{"compound": "In-Ga-Zn oxide (amorphous, 4:1:1 metal atomic ratio)", "system": "O atom (bonded to 2 In, 1 Ga and 1 Zn; 2.87 Å from the defect) at an O vacancy (charge 0; the missing O was bonded to 1 In and 2 Ga; nearest metals Ga at 1.4 Å, In at 1.9 Å, Ga at 2.0 Å, In at 3.5 Å and In at 3.6 Å)", "method": "r²SCAN", "remark": "such values missed their lab check; a learned potential made the glass; the sign means little, as η is near 1", "quadrupole coupling C_Q of ¹⁷O [MHz]": -3.01, "field-gradient asymmetry η": 0.98}
{"compound": "β-trisilicon tetranitride", "system": "substitutional palladium on the silicon site (Pd_Si), total magnetic moment 1 μB for q = -3 and 0 μB for q = -4", "method": "r²SCAN", "remark": "an unsure charge correction; such energies were too low in their lab check", "vertical emission energy if radiative (electron capture at charge -3) [eV]": 0.17, "vertical photoionization energy (electron release from charge -4) [eV]": 2.19, "vertical emission energy if radiative (hole capture at charge -4) [eV]": 2.80, "vertical photoionization energy (hole release from charge -3) [eV]": 4.82}
{"compound": "Ni substituting for Al at the coincidence interface of NiAl(110) with two sheets of graphene", "system": "one antisite atom per 1.04 nm², matched at 9:20 surface cells, rotated by 30°, graphene strained by 0.8% and -1.2%", "method": "rev-vdW-DF2", "remark": "not checked against measurements; an idealized interface, with no sites tried inside the graphene", "segregation energy from a substitutional site in bulk NiAl (negative if bound) (most stable site) [eV]": 0.08}
{"compound": "atomic H adsorbed on Si(100)-(2×1), with one OH and one H on each dimer, and every OH on the same side of the row", "system": "θ = 0.85 nm⁻²", "method": "HSE06-D3//r2SCAN+rVV10", "remark": "not checked against measurements; a bond of the surface opens", "adsorption energy (negative if bound) [eV]": -1.22, "adsorption energy (against half a free H2 molecule) [eV]": 1.05}
{"compound": "gas-phase dissociative electron attachment e⁻ + GeH2MeCl → GeHMeCl + H⁻", "method": "PBE0-D3(BJ)//ωB97X-D3(BJ)", "remark": "not checked against measurements", "thermochemical threshold energy at 0 K [eV]": 2.80}
{"compound": "breakdown of Al(C2H5)3Cl already adsorbed on Al/Ir-terminated IrAl(110) into Al(C2H5)2Cl* and C2H5*", "method": "rev-vdW-DF2", "remark": "this method missed its lab check; a bond is so stretched that an adsorbate may be little more than its pieces; the barrier may be far too high, as the path may not begin at the reactant's lowest pose; the path may not begin at the reactant's pose; no saddle was found on the path", "energy of the proposed path's top above the adsorbed reactant [eV]": 0.40}
{"compound": "Si-doped antipolar o-HfO2 (Pbca) with Si on 6.25% of cation sites and 1.56% of O sites vacant without charge compensation", "system": "0 GPa, Hf30Si2O63 quasirandom supercell, single configuration", "method": "HSE06 on r2SCAN+rVV10 geometries", "remark": "not checked against measurements", "energy relative to the polar Pca21 phase [meV per formula unit]": 7.7}
{"compound": "reaction SiH2N(C(CH3)(NCH3))(CH3)* → Me-amd* + SiH2* on Sc/Si-terminated ScSi(010) (axes c < a < b)", "system": "Me-amd: N,N'-dimethylacetamidinate", "method": "harmonic transition-state theory on rev-vdW-DF2", "remark": "this method missed its lab check on barriers; the program warned about an electronic state", "log10 of the forward rate constant in s⁻¹ (200 °C)": 12.5, "log10 of the forward rate constant in s⁻¹ (300 °C)": 12.6, "log10 of the forward rate constant in s⁻¹ (400 °C)": 12.7, "log10 of the backward rate constant in s⁻¹ (300 °C, per site at unit coverages)": 3.7}
{"compound": "the gas-phase dissociation CF2BrCF2Br → CF2Br + CF2Br", "system": "parent molecule: 1,2-dibromotetrafluoroethane", "method": "CCSD(T)//ωB97X-D3(BJ)", "remark": "not checked against measurements", "bond dissociation energy at 0 K [eV]": 3.79}
{"compound": "bismuth-doped Hf0.5Zr0.5O2 in the polar Pca2_1 phase, Bi on 18.8% of cation sites with compensating V_O on 4.69% of O sites", "system": "0 GPa, Hf13Zr13Bi6O61 quasirandom supercell, single configuration", "method": "LDA", "remark": "the polar phase is strongly distorted", "mean static permittivity (at fixed strain)": 28.2, "static permittivity along the long axis a (at fixed strain)": 26.5, "static permittivity along b (at fixed strain)": 29.1, "static permittivity along the polar axis c (at fixed strain)": 28.9}
{"compound": "β-Ga2O3 (space group C2/m) doped with 3.2×10²¹ cm⁻³ S (5.56% substitution on the O sublattice)", "system": "periodic array of neutral dopants, site beside 3 Ga (1 of them tetrahedral), at the undoped r2SCAN lattice, no spin-orbit coupling", "method": "r²SCAN", "remark": "not checked against measurements; the valence band edge is ill-defined", "computed mean energy of the S p level in the gap (above the valence band edge) [eV]": 0.43, "computed bottom of the S p level in the gap (above the valence band edge) [eV]": 0.06, "computed top of the S p level in the gap (above the valence band edge) [eV]": 0.69, "filling of the S p level in the gap [%]": 100, "share on S of the S p level in the gap [%]": 33}
{"compound": "K/1H-NbS2 monolayer with one upper-face S monovacancy (one K atom, no substrate)", "method": "RPBE on rev-vdW-DF2 geometries", "remark": "not checked against measurements", "barrier to pass through the sheet from where it lands (from above) [eV]": 6.07, "barrier to pass through the sheet from where it lands (from below) [eV]": 6.10}
{"compound": "gas-phase reaction B(NMe2)2 → B(NMe2) + NMe2", "method": "PBE0-D3(BJ)", "remark": "not checked against measurements", "bond dissociation enthalpy at 298 K [kJ/mol]": 339.8, "reaction entropy at 298 K and 1 bar [J/(mol K)]": 176}
{"compound": "bare (100) face of TiN", "system": "MoO2Cl2 adsorbed on a full inhibitor layer of ethanethiol (bound by EtSH → C2H5S* + ½ H2; 5.0 per nm²), less one molecule per cell,, surface cell area 1.78 nm²", "method": "rev-vdW-DF2//r2SCAN+rVV10", "remark": "not checked against measurements; its electronic state is in doubt; the inhibitors move aside, over an unknown barrier", "molecular adsorption energy (negative if bound) [eV]": -2.45}
{"compound": "a-SiO2 (4.1 OH/nm²)", "system": "bis(cyclopentadienyl)ruthenium adsorbed on a full inhibitor layer of trimethoxy(propyl)silane (bound by Si(nPr)(OMe)3 + H* → SiC5H13O2* + CH4O; 2.8 per nm²), less one molecule per cell,, surface cell area 1.45 nm²", "method": "transition-state theory on HSE06-D3(BJ)//r2SCAN+rVV10", "remark": "not checked against measurements; one patch of a glass that a learned potential made; the slab has a lower form; with estimated vibrations", "Arrhenius activation energy of molecular desorption (250 °C) [eV]": 0.63, "log10 of the rate constant of molecular desorption in s⁻¹ (150 °C)": 8.7, "log10 of the rate constant of molecular desorption in s⁻¹ (250 °C)": 10.2, "log10 of the rate constant of molecular desorption in s⁻¹ (350 °C)": 11.2}
{"compound": "HfCl4 adsorbed on fluorinated monoclinic ZrO2(001) with 7.5 bridging F per nm²", "system": "0.93 intact molecules per nm²", "method": "rev-vdW-DF2//r2SCAN+rVV10", "remark": "not checked against measurements", "adsorption energy (negative if bound) [eV]": -1.97}
{"compound": "the reaction Ni(CH2CHCH2)2* + H* → Ni(CH2CHCH2)* + CH3CHCH2* on Ni(111)", "method": "rev-vdW-DF2", "remark": "this method missed its lab check; the saddle is only one stage's, and another may be higher; DFT didn't follow the whole path", "activation barrier from the separately adsorbed reactants [eV]": 1.10}
{"compound": "bare monoclinic HfO2(-111) substrate", "system": "ordered monolayer of the sulfonic acid C6H6O3S (R-SO3H → RSO3* + H*, R = phenyl, H* on a surface anion), coverage 4.58 molecules nm⁻², 2 per surface cell", "method": "rev-vdW-DF2", "remark": "not checked against measurements", "reaction energy per molecule (from the uncoated surface and the gas, negative if favourable) [eV]": -2.55, "reaction energy per area (from the uncoated surface and the gas, negative if favourable) [eV/nm²]": -11.7}
{"compound": "Cu2O", "space_group": "Pn-3m", "system": "Bi on Cu's site", "method": "HSE06", "distance from the Bi atom to its nearest neighbour, O (charge -1) [Å]": 2.34, "displacement of the Bi atom from the lattice site (charge -1) [Å]": 0.45}
{"compound": "ZnInGaO4", "space_group": "R3m", "system": "Na on Ga's site, ordered model, charge -2, no free-carrier scattering, averaged over directions", "method": "r2SCAN + T-matrix and Boltzmann transport", "remark": "this method missed its lab check on dopants that give free carriers; the defect's scattering is probably a little low; the real, disordered material conducts heat much less well", "lattice thermal conductivity at 300 K (1e17 defects/cm³) [W/(m K)]": 24.8, "lattice thermal conductivity at 300 K (1e18 defects/cm³) [W/(m K)]": 24.7, "lattice thermal conductivity at 300 K (1e19 defects/cm³) [W/(m K)]": 24.3, "lattice thermal conductivity at 300 K (1e20 defects/cm³) [W/(m K)]": 21.2, "lattice thermal conductivity at 300 K (1e21 defects/cm³) [W/(m K)]": 13.0}
{"compound": "aqueous acid–base equilibrium [NbOF(OH)2(H2O)2] ⇌ H⁺ + [NbOF(OH)3(H2O)]⁻", "method": "DLPNO-CCSD(T)/CBS//B3LYP-D4 plus ωB97M-V/SMD solvation with no outer waters and a literature proton hydration energy", "remark": "the same calculation in ωB97M-V/SMD missed its lab check; the method's mean absolute error on like measurements is 4.4 log units", "pKa at 25 °C": 7.1}
{"compound": "formation of [SbCl2(OH)2]⁻ from [SbCl(OH)3]⁻, Cl⁻ and H⁺ in aqueous solution with release of H2O", "method": "ωB97M-V/SMD//B3LYP-D4 with 12 explicit outer waters", "remark": "not checked against measurements, and ωB97M-V/SMD's mean absolute error on binding constants is 1.8 log units", "log10 of the equilibrium constant at 25 °C": 1.9, "standard Gibbs energy of reaction at 25 °C [kJ/mol]": -10.7}
{"compound": "the aqueous half-reaction [RuF2(OH)3(H2O)]⁻ + H⁺ + e⁻ ⇌ [RuF2(OH)2(H2O)2]⁻", "method": "PBE0-D3(BJ)/SMD//B3LYP-D4 with 12 explicit outer waters", "remark": "the method's mean absolute error on like measurements is 0.19 V", "standard reduction potential vs SHE [V]": 0.65}
{"compound": "O substituting for Bi in free-standing monolayer BiOCl", "method": "r2SCAN+rVV10+SOC", "remark": "the same atoms are lower as another defect; one charge is never the lowest in HSE06 (negative U); such values missed their lab check", "transition level above valence band (+2/+1) [eV]": 0.00, "transition level below conduction band (+2/+1) [eV]": 2.85, "transition level relative to the vacuum level (+2/+1) [eV]": -7.74}
{"compound": "gas-phase dissociation GeH2(thf) → GeH2 + THF", "system": "thf: tetrahydrofuran", "method": "B2GP-PLYP-D3(BJ)//ωB97X-D3(BJ)", "remark": "not checked against measurements", "bond dissociation energy at 0 K [eV]": 0.81}
{"compound": "the aqueous half-reaction [SnF2(OH)2(H2O)2] + 2 e⁻ ⇌ [SnF2(OH)2]²⁻ + 2 H2O", "method": "PBE0-D3(BJ)/SMD//B3LYP-D4 with no outer waters and a literature proton hydration energy", "remark": "the same calculation in ωB97M-V/SMD missed its lab check; the method's mean absolute error on like measurements is 0.38 V", "standard reduction potential vs SHE [V]": -0.44}
{"compound": "Li5Ni3N3", "space_group": "P-62m", "system": "after r2SCAN structural relaxation", "method": "HSE06", "product ρλ of resistivity and mean free path (constant mean free path, along a) [×10⁻¹⁶ Ω m²]": 219, "product ρλ of resistivity and mean free path (constant mean free path, along c) [×10⁻¹⁶ Ω m²]": 3.97, "product ρλ of resistivity and mean free path (constant mean free path, from the conductivity's mean over directions) [×10⁻¹⁶ Ω m²]": 11.5}
{"compound": "one Ti atom on free-standing monolayer InSe with one Se vacancy in the upper face", "system": "at its deepest site", "method": "r2SCAN+rVV10", "remark": "a lower state that displaces an atom of the sheet isn't counted", "height above the sheet's mid-plane [Å]": -0.10, "Bader charge of Ti [e]": 1.11, "Hirshfeld moment of Ti [μB]": 0.00, "net spin moment [μB]": 0, "shortest Ti-In distance [Å]": 2.72, "shortest Ti-Se distance [Å]": 2.72}
{"compound": "gaseous SnF4(NCMe)", "system": "name: (acetonitrile)tetrafluorotin", "method": "ωB97M-V//ωB97X-D3(BJ)", "Sn 5s share of the extra electron's orbital in the fragmented anion [%]": 43, "F 2p share of the extra electron's orbital in the fragmented anion [%]": 33, "Sn 5p share of the extra electron's orbital in the fragmented anion [%]": 18, "share of the extra electron's orbital in the fragmented anion that lies outside the free atoms' occupied shells [%]": 4, "root-mean-square radius of the extra electron's orbital in the fragmented anion [Å]": 1.8}
{"compound": "O on As's site in free-standing monolayer arsenene (buckled honeycomb)", "method": "HSE06", "remark": "depends on the cell's size; not checked against measurements", "formation energy when neutral (from O2 gas and solid As) [eV]": -0.06, "formation energy when neutral (with As from the monolayer itself and the rest from the elements) [eV]": -0.09}
{"compound": "Y-doped tetragonal (P42/nmc) ZrO2 with Y on 12.5% of cation sites and compensating vacancies on 3.12% of O sites", "system": "0 GPa, Zr28Y4O62 quasirandom supercell, single configuration", "method": "LDA", "mean optical permittivity": 5.40}
{"compound": "hcp Ru asymmetric GB, 33°, (-1 -4 5 14)/(-1 -5 6 13)", "method": "r²SCAN", "radius of the largest interstitial hole, to the nearest nucleus [Å]": 2.21}